Calculated properties

Compound & Case & Theory & Remark & Result \\
\hline
AbA BaB AbA-stacked MoSe$_{2}$/WSe$_{2}$/MoSe$_{2}$ heterotrilayer & bottom-up stacking notation, uppercase anions, strained into a commensurate 1×1 cell & optB86b-vdW & not checked against measurements & valence band edge E$_{v}$ relative to the vacuum above the top surface -5.174 eV; conduction-band minimum (CBM) measured from the upper-surface vacuum level -4.126 eV \\
AbA/CaC/AcA/CbC/BcB-stacked 5-layer WSe$_{2}$ & anion positions in capital letters, lowest atomic plane first & r2SCAN+rVV10 & not checked against measurements & vacuum-aligned VBM at Γ (upper-side vacuum) -5.096 eV; layer 1 contribution to the VBM (layers counted from the bottom) 4 %; layer 2 contribution to the VBM (layers counted from the bottom) 18 %; layer 3 contribution to the VBM (layers counted from the bottom) 34 %; layer 4 contribution to the VBM (layers counted from the bottom) 35 %; layer 5 contribution to the VBM (layers counted from the bottom) 10 % \\
4-layer stack of BN in Ab Bc Cb Ba stacking & anion positions in capital letters, lowest atomic plane first & HSE06 on r2SCAN+rVV10 geometries & not checked against measurements & VB edge position at K relative to E$_{vac}$ on the upper side -6.396 eV; layer 1 contribution to the VBM (layers counted from the bottom) 100 %; layer 2 contribution to the VBM (layers counted from the bottom) 0.00 %; layer 3 contribution to the VBM (layers counted from the bottom) 0.00 %; layer 4 contribution to the VBM (layers counted from the bottom) 0.00 %; E$_{C}$(M) − E$_{vac}$,top -0.888 eV \\
5-layer stack of MoS2 in AbA BcB CaC AbA BaB stacking & anion positions in capital letters, lowest atomic plane first & LDA & not checked against measurements & valence band edge E$_{v}$ relative to the vacuum above the top surface -5.481 eV; conduction-band minimum (CBM) measured from the upper-surface vacuum level -4.721 eV \\
a parallel bilayer of SnSe2 on ZrSe2 in AbC BcA stacking & sites lettered from the bottom, anions in capitals, strained to a common lattice & rev-vdW-DF2 with spin-orbit coupling & not checked against measurements & vacuum-aligned VBM at Γ (upper-side vacuum) -5.754 eV; layer 1 contribution to the VBM (layers counted from the bottom) 96 %; layer 2 contribution to the VBM (layers counted from the bottom) 4 %; E$_{C}$(M) − E$_{vac}$,top -5.543 eV; layer-resolved CBM weight (layer 1, numbered bottom to top) 52 %; layer-resolved CBM weight (layer 2, numbered bottom to top) 48 % \\
bilayer of WSSe (S-W-Se from the bottom) on MoSSe (S-Mo-Se from the bottom) in AbA BaB stacking & bottom-up stacking notation, uppercase anions, strained into a commensurate 1×1 cell & r2SCAN+rVV10 & not checked against measurements & vacuum-aligned VBM at Γ (upper-side vacuum) -4.665 eV; layer 1 contribution to the VBM (layers counted from the bottom) 78 %; layer 2 contribution to the VBM (layers counted from the bottom) 22 %; E$_{CBM}$(K) − E$_{vac}$ (top side) -3.463 eV; layer-resolved CBM weight (layer 1, numbered bottom to top) 0.00 %; layer-resolved CBM weight (layer 2, numbered bottom to top) 100 % \\
4-layer stack of H-MoTe2 in AbA BcB CbC BaB stacking & anion positions in capital letters, lowest atomic plane first & r2SCAN+rVV10 & not checked against measurements & vacuum-aligned VBM at Γ (upper-side vacuum) -5.041 eV; layer 1 contribution to the VBM (layers counted from the bottom) 5 %; layer 2 contribution to the VBM (layers counted from the bottom) 34 %; layer 3 contribution to the VBM (layers counted from the bottom) 47 %; layer 4 contribution to the VBM (layers counted from the bottom) 14 %; CBM energy at 0.60 of the distance from Γ to K, referenced to the top-surface vacuum level -4.038 eV \\
bilayer of WSSe (S-W-Se from the bottom) on WSSe (Se-W-S from the bottom) in AbA BaB stacking & anion positions in capital letters, lowest atomic plane first & LDA & not checked against measurements & valence band edge E$_{v}$ relative to the vacuum above the top surface -4.726 eV; conduction-band minimum (CBM) measured from the upper-surface vacuum level -3.706 eV \\
a 4-layer stack of WS2 in AbA CaC AcA CbC stacking & sites lettered from the bottom, anions in capitals & optB86b-vdW & not checked against measurements & valence band edge E$_{v}$ relative to the vacuum above the top surface -5.402 eV; conduction-band minimum (CBM) measured from the upper-surface vacuum level -4.255 eV \\
2L PtSe$_{2}$ with antiparallel AbC-AcB stacking order & P$_{⊥}$ = 8 GPa, sites bottom → top, anions uppercase & r2SCAN+rVV10 & not checked against measurements & E$_{VBM}$ relative to the top-surface vacuum level, at k = Γ + 0.17(K − Γ) -4.977 eV; layer 1 contribution to the VBM (layers counted from the bottom) 53 %; layer 2 contribution to the VBM (layers counted from the bottom) 47 %; vacuum-aligned CBM (top-side vacuum, 0.50 of the way from Γ to M) -4.496 eV; layer-resolved CBM weight (layer 1, numbered bottom to top) 45 %; layer-resolved CBM weight (layer 2, numbered bottom to top) 55 % \\
4-layer stack of InSe in AbbA BccB CbbC BccB stacking & anion positions in capital letters, lowest atomic plane first & LDA & not checked against measurements & valence band edge E$_{v}$ relative to the vacuum above the top surface -5.581 eV; conduction-band minimum (CBM) measured from the upper-surface vacuum level -4.875 eV \\
bilayer of α-In2Se3 (fourfold side up) on α-In2Se3 (fourfold side down) in AbBcA CaBbC stacking & anion positions in capital letters, lowest atomic plane first & LDA & not checked against measurements & valence band edge E$_{v}$ relative to the vacuum above the top surface -5.150 eV; conduction-band minimum (CBM) measured from the upper-surface vacuum level -4.641 eV \\
antiparallel bilayer of GaSe-type AlS on H-MoTe2 in AbA BaaB stacking & bottom-up stacking notation, uppercase anions, strained into a commensurate 1×1 cell & LDA & not checked against measurements & valence band edge E$_{v}$ relative to the vacuum above the top surface -5.157 eV; conduction-band minimum (CBM) measured from the upper-surface vacuum level -4.441 eV \\
stack of MoS2, WS2 and WS2 (bottom to top) in AbA CaC BcB stacking & bottom-up stacking notation, uppercase anions, strained into a commensurate 1×1 cell & r2SCAN+rVV10 & not checked against measurements & vacuum-aligned VBM at Γ (upper-side vacuum) -5.370 eV; layer 1 contribution to the VBM (layers counted from the bottom) 18 %; layer 2 contribution to the VBM (layers counted from the bottom) 61 %; layer 3 contribution to the VBM (layers counted from the bottom) 21 %; E$_{CBM}$(K) − E$_{vac}$ (top side) -4.254 eV; layer-resolved CBM weight (layer 1, numbered bottom to top) 100 % \\
bilayer of MoSSe (S-Mo-Se from the bottom) on MoSSe (Se-Mo-S from the bottom) in AbA BaB stacking & anion positions in capital letters, lowest atomic plane first & rev-vdW-DF2 & not checked against measurements & valence band edge E$_{v}$ relative to the vacuum above the top surface -4.894 eV; conduction-band minimum (CBM) measured from the upper-surface vacuum level -3.937 eV \\
parallel bilayer of Bi2Se3 on InSe in AbbA BcAbC stacking & bottom-up stacking notation, uppercase anions, strained into a commensurate 1×1 cell & HSE06 on r2SCAN+rVV10 geometries & not checked against measurements & E$_{VBM}$ relative to the top-surface vacuum level, at k = Γ + 0.12(K − Γ) -6.039 eV; layer 1 contribution to the VBM (layers counted from the bottom) 54 %; layer 2 contribution to the VBM (layers counted from the bottom) 46 %; CBM at Γ vs. vacuum (top surface) -4.744 eV; layer-resolved CBM weight (layer 1, numbered bottom to top) 6 %; layer-resolved CBM weight (layer 2, numbered bottom to top) 94 % \\
4-layer MoSe$_{2}$ with mixed 3R/2H stacking (AbA BcB CbC AcA) & anion positions in capital letters, lowest atomic plane first & HSE06 on r2SCAN+rVV10 geometries & not checked against measurements & vacuum-aligned VBM at Γ (upper-side vacuum) -5.409 eV; layer 1 contribution to the VBM (layers counted from the bottom) 9 %; layer 2 contribution to the VBM (layers counted from the bottom) 41 %; layer 3 contribution to the VBM (layers counted from the bottom) 41 %; layer 4 contribution to the VBM (layers counted from the bottom) 9 %; CBM energy at 0.56 of the distance from Γ to K, referenced to the top-surface vacuum level -3.866 eV \\